Within harmonic transition-state theory on rev-vdW-DF2, the reaction Ti(cyclo[CCHCHCHCH])Cl3* → TiCl3* + cyclo[CCHCHCHCH]* on Si-terminated C54-TiSi2(111) (remark: this method missed its lab check on barriers; the surface itself rearranges) is found to have a log10 of the reverse rate coefficient in s⁻¹ per surface site at 300 °C, for unit coverages of the reacting species of 6.3.
Within ωB97M-V//PBE0-D3(BJ), the gas-phase reaction Co(CO)2(NO)(OH2) → Co(CO)2(NO) + H2O (remark: this method missed its lab check; spin-contaminated) is found to have an enthalpy of bond dissociation at 298 K of 52.5 kJ/mol, a reaction Gibbs free energy at 298 K and 1 bar of 13 kJ/mol, a reaction Gibbs free energy at 500 K and 1 bar of -15 kJ/mol and a reaction Gibbs free energy at 700 K and 1 bar of -42 kJ/mol.
A calcium dopant on a zirconium site in m-ZrO₂ was studied in hybrid DFT (HSE06) (remark: this charge state isn't settled), where its Ca–O nearest-neighbour bond length for charge +2 equals 2.18 angstrom, its displacement of Ca from the lattice site in charge state +2 equals 0.16 angstrom, its Ca–O nearest-neighbour bond length for charge +1 equals 2.22 angstrom, its displacement of Ca from the lattice site in charge state +1 equals 0.28 angstrom, its Ca–O nearest-neighbour bond length for charge 0 equals 2.23 angstrom and its displacement of Ca from the lattice site in charge state 0 equals 0.17 angstrom.
Zr-doped rutile TiO₂ (1 Zr replacing Ti in 8 formula units) (coherent (110) epilayer on MoO₂ substrate, SG Cm) was studied in DFT (LDA) (remark: not checked against measurements; for one orientation of the dopants), where its strain energy with respect to the stress-free structure equals 217.6 meV per formula unit, its mean of the two in-plane principal stresses (tension taken as positive) equals -12.7 GPa, its basal-parameter misfit strain imposed on the film plane (+ tensile, − compressive) equals 4.90 % and its in-plane misfit strain from the c lattice constant (tensile positive) equals -6.83 %.
Within LAK on r2SCAN geometries, an O atom (bonded to 1 In, 1 Ga and 1 Zn; 3.50 Å from the defect) at interstitial H (charge +1; as a hydroxyl; nearest metals Ga at 2.3 Å, In at 2.8 Å, In at 2.9 Å, In at 3.2 Å and In at 3.3 Å) in InGaZnO₄ (amorphous, low density, 5.53 g/cm³) (remark: such values missed their lab check; a learned potential made the glass) is found to have a ¹⁷O quadrupolar coupling constant C_Q of 5.44 MHz.
the gas-phase dissociative electron attachment e⁻ + Et2S2 → CH3CH2SSCH2CH2⁻ (as loosely held pieces) + H (parent molecule: diethyl disulfide) was studied in r2SCAN-D4//ωB97X-D3(BJ) (remark: not checked against measurements), where its 0 K thermochemical threshold energy equals 2.13 eV.
Within DFT (r2SCAN), a rhodium dopant on an aluminum site in alpha-Al₂O₃ (total magnetic moment 1 μB for q = -1 and 2 μB for q = -2) (remark: such barriers missed their lab check, and real ones can be far lower) is found to have a classical e⁻ capture barrier (CCD curve crossing, q_initial = -1) of 0.01 eV, an electron capture barrier from Marcus theory (initial charge state -1) of 0.01 eV and a hole capture barrier from Marcus theory (initial charge state -2) of 2.33 eV.
NO adsorbed on the (101̄2) facet of NbSi₂ with Si as the terminating layer was studied in RPBE//rev-vdW-DF2 (remark: the same calculation in rev-vdW-DF2 missed its lab check on binding energies; the surface itself rearranges; some starts fell apart, so it may be short-lived), where its Gibbs free energy change on adsorption (harmonic) at 200 °C and 10 Pa equals -0.71 eV, its Gibbs free energy change on adsorption (harmonic) at 300 °C and 10 Pa equals -0.45 eV and its Gibbs free energy change on adsorption (harmonic) at 400 °C and 10 Pa equals -0.19 eV.
Within hybrid DFT (HSE06), interstitial C in β-Ga2O3 (C2/m) (net spin 1 μB at charge -1 and 0 μB at charge -2) (remark: such barriers missed their lab check, and real ones can be far lower) is found to have a classical e⁻ capture barrier (CCD curve crossing, q_initial = -1) of 0.13 eV and an electron capture barrier from Marcus theory (initial charge state -1) of 0.12 eV.
Oxygen in an interstitial position in 4H-SiC (P6₃mc, No. 186) (most stable geometry for each charge state) was studied in hybrid DFT (HSE06) (remark: a charge isn't stable at this strain; not checked against measurements), where its change in defect formation energy at -2% biaxial strain in the (001) plane for charge state +1, with the Fermi level at the VBM equals 605 meV.
an isolated pair of neutral Ne and Bi atoms (lowest electronic state found, spin-unrestricted) was studied in scalar-relativistic r2SCAN, where its excess of α over β electrons at an interatomic distance of 1.2 Å equals 1, its excess of α over β electrons at an interatomic distance of 1.3 Å equals 1, its excess of α over β electrons at an interatomic distance of 1.4 Å equals 1, its excess of α over β electrons at an interatomic distance of 1.5 Å equals 1, its excess of α over β electrons at an interatomic distance of 1.6 Å equals 1 and its excess of α over β electrons at an interatomic distance of 1.8 Å equals 1.
Within ωB97M-V//ωB97X-D3(BJ), the gas-phase dissociation MoCpBr⁻ → MoCp + Br⁻ (remark: not checked against measurements) is found to have a dissociation energy at 0 K of 2.38 eV.
Diethyl disulfide adsorbed on clean TiN(100) surface (1.16 nm² supercell) was studied in r2SCAN+rVV10, where its shortest adsorbate–surface S–Ti distance (S of the adsorbate, Ti of the surface) equals 2.62 angstrom and its q_Bader of the adsorbed molecule equals -0.09 e.
Within r2SCAN+rVV10, one Kr atom in SiO₂ (amorphous, Si:OH = 6:1, model formula Si₃₆O₇₅H₆) (energetically preferred site in one glass model, centered 3.26 Å from the nearest atom of the unperturbed network, closest approach Kr–O at 3.29 Å, guest at rest) (remark: the glass is a bond-switching model) is found to have a highest harmonic vibrational wavenumber of the guest in the rigid glass of 50 cm⁻¹, a guest harm. vib. freq. (2nd highest, glass fixed) of 50 cm⁻¹ and a 3rd highest harmonic frequency of the guest (host atoms fixed) of 30 cm⁻¹.
interstitial Al in amorphous TiO₂ (EF − E_VBM = Eg/2) was studied in HSE06 on r2SCAN geometries (remark: not checked against measurements; a learned potential made the glass), where its q of the most stable charge state equals 3 e.
The reaction Al-O + H2O → Al-OH + H-O of one molecule with one Al-O bond in amorphous Al2SiO5 (at one 1.92 Å bond picked for a low transition state, with the attacked Al bonded to 5 O, and the leaving O to 3 Al at angles of 124° and 127° to the bond) was studied in transition-state theory on r2SCAN+rVV10 (remark: not checked against measurements; a learned potential made the glass; may be several orders of magnitude too high; the search is unsure in glasses with a metal; rough, as the saddle's unstable mode wasn't resolved; a higher saddle may lie on the way; no tunnelling or back reaction), where its intrinsic rate constant at 25 °C with the molecule in place at the bond (log10 of the value in s⁻¹) equals 4.9 and its lg r at 25 °C (reaction frequency r per bond in s⁻¹, gas uptake equilibrated at 1 bar) equals 4.9.
An In atom (bonded to 4 O and 2 H; to 5 O without the defect; 1.84 Å from the defect) at an O vacancy holding two H (charge 0; as two H on metals; the missing O was bonded to 1 In, 1 Ga and 2 Zn; nearest metals In at 1.9 Å, Ga at 2.0 Å, Zn at 2.1 Å, Zn at 2.2 Å and Zn at 3.6 Å) in amorphous In-Ga-Zn oxide (In:Ga:Zn = 2:1:1) was studied in HSE06 on r2SCAN geometries (remark: such values missed their lab check, which had only other elements; a learned potential made the glass), where its QCC C_Q for In-115 equals -227 MHz.
CH₂CO* → CH₂* + CO* on W(110) was studied in r2SCAN+rVV10//rev-vdW-DF2 (remark: the same calculation in rev-vdW-DF2 missed its lab check), where its forward barrier Ea,fwd, referenced to the adsorbed reactant equals 0.67 eV and its Ea,app (from the gas-phase reactant) equals -2.64 eV.
Within r2SCAN+rVV10, tetragonal (P42/nmc) Hf0.5Zr0.5O2 with La on 6.25% of the cation sites and compensating vacancies on 1.56% of the O sites (clamped to the polar phase's (001) plane at -1% biaxial strain, in its own lowest orientation, one quasi-random Hf15Zr15La2O63 cell) is found to have an effective coordination number of oxygen of 3.3 and an average bond distance of O to its bonded neighbors of 2.143 angstrom.
the reaction Al(CH3CH(CH2)CH3)2Cl* → Al(CH3CH(CH2)CH3)2* + Cl* on Al-terminated Al3Ta(110) was studied in harmonic transition-state theory on rev-vdW-DF2 (remark: this method missed its lab check on barriers), where its log10 of the reverse rate coefficient in s⁻¹ per surface site at 300 °C, for unit coverages of the reacting species equals 11.6 and its log10 of the probability of reaction per surface impingement from the gas at 300 °C equals 0.0.
Within DFT (r2SCAN), wurtzite Al₀.₆₇Sc₀.₃₃N with 8.33% Y on the cation sublattice ((0001) thin film under -3% biaxial strain, one quasirandom Al₂₈Sc₁₆Y₄N₄₈ supercell) (remark: not checked against measurements) is found to have a unit-cell edge length a of 3.229 angstrom and a c-axis lattice parameter of 5.220 angstrom.
Within DFT (r2SCAN), a boron dopant on a tin site in tetragonal rutile SnO₂ (charge state -1, B relaxed off-center, resembling an interstitial–vacancy pair) is found to have a distance of the boron atom from its nominal lattice position of 1.15 angstrom.
Within harmonic transition-state theory on rev-vdW-DF2, CHNC* → CH* + CN* on Mo(111) (remark: this method missed its lab check on barriers) is found to have a log10 of the forward rate constant in s⁻¹ at 200 °C of 6.6, a log10 of the forward rate constant in s⁻¹ at 300 °C of 7.7, a log10 of the forward rate constant in s⁻¹ at 400 °C of 8.6 and a log10 of the reverse rate coefficient in s⁻¹ per surface site at 300 °C, for unit coverages of the reacting species of -1.8.
Within r2SCAN+rVV10, Hf₀.₅Zr₀.₅O₂:Bi (Pca2₁, 12.5% cation-site substitution, 3.12% of O sites vacant for charge balance) (σ = 0, Hf₁₄Zr₁₄Bi₄O₆₂ SQS (one configuration), homogeneous P reversal through P4_2/nmc) (remark: not checked against measurements) is found to have an energy barrier for polarization reversal of 54.0 meV per formula unit, an energy of the switched state relative to the initial state, with the dopant sites unchanged of 32.8 meV per formula unit and a ½ΔP on switching, c-axis component of 40.3 μC/cm².
electron-impact ion-pair formation from gas-phase LuH₃ giving LuH₂⁺ and H⁻ was studied in PBE0-D3(BJ)//ωB97X-D3(BJ) (remark: not checked against measurements), where its 0 K thermochemical threshold energy equals 8.79 eV.
Within ωB97M-V/SMD//B3LYP-D4 with no outer waters, [Mn(C₂H₆O₇P₂)(H₂O)₄] in aqueous solution (octahedral, sextet, ligand bound by 2 phosphoryl O, protonated at alcohol O and phosphoryl O ×2; ligand, in any protonation state: 1-hydroxyethane-1,1-diphosphonate) is found to have a lowest Wiberg bond order from Mn to the ligand's phosphoryl O of 0.17, a highest Wiberg bond order from Mn to the ligand's phosphoryl O of 0.18, a smallest Mn–O(water) Wiberg bond index (WBI) of 0.14 and a WBI_max(Mn–OH₂) of 0.15.
Within r2SCAN+rVV10 with PBEsol's Born charges and ε∞, Al/F co-substituted rutile TiO₂ (1 Ti-site Al and 1 O-site F per 8 f.u.) (configuration: lowest energy found, film: (110) pseudomorphic on IrO₂, space group: Cm, axes: ideal rutile with a ≤ b, single domain, 0 K, fixed strain) (remark: this method missed its lab check; the cell is polar, so this may be a frozen ferroelectric's response; undoped rutile TiO2 comes out much too soft) is found to have a directionally averaged static relative permittivity εr of 68.5, a static relative permittivity along the film normal of 94.3, a zero-frequency relative permittivity along a of 77.6, an εb(0) of 77.6 and a static εr along c of 50.3.
Within RPBE//r2SCAN+rVV10, the reaction Cu* + HCl(g) + PF3(g) → CuCl(PF3)(g) + 0.5 H2(g) at the added Cu atom (originally bonded to 3 Cu) on Cu(111) with an adatom (1.37 nm² cell) (remark: not checked against measurements) is found to have an overall ΔE per removed atom of -0.63 eV.
the reaction CH₃CH(CH₂)NC(CH₃)O* + O* → CH₃CH(CH)NC(CH₃)O* + OH* on the Co(0001) surface was studied in r2SCAN+rVV10//rev-vdW-DF2 (remark: not checked against measurements), where its ΔEr (each adsorbed species calculated separately) equals 0.12 eV.
A C atom (in C4H10AlO; bonded to H, O and 2 C) of the adsorbed product of the step Si-H* + AlMe2(OiPr) → Si-AlMe(OiPr)* + CH4 on Si(100)-(2×1) with the dangling bond of every dimer atom saturated by one H (0.85 nm⁻² coverage) was studied in r2SCAN ΔSCF on r2SCAN+rVV10 geometries (remark: its lab check passed, but had no case like this; the product may have lower forms), where its BE(C 1s) relative to E_vac of the surface prior to adsorption (single-line experimental calibration) equals 290.87 eV.
aqueous [MoO3(C9H6NO)(H2O)]⁻ (distorted octahedral, singlet, ligand bound by 1 phenolic O and 1 ring N; ligand, in any protonation state: 8-hydroxyquinolinate) was studied in B3LYP-D4/C-PCM with no outer waters, where its highest normal-mode frequency (harmonic) equals 3836 cm⁻¹.
gamma-TiCu was studied in RPBE + Boltzmann transport (remark: the same calculation in r2SCAN missed its lab check), where its a-axis electron mean free path at 295 K, ρλ/ρph equals 5.92 nm, its phonon-limited electron mean free path at 295 K along the c axis, calculated as ρλ divided by the phonon-limited resistivity equals 6.43 nm, its a-axis electron mean free path at 295 K (current-weighted average) equals 6.22 nm and its λe along c (current-weighted, T = 295 K) equals 6.48 nm.